Simulation summary

When Ta7Mo (Cmmm) is calculated with r2SCAN, the longest distance from Mo to its first shell of neighbours is 2.791 Å.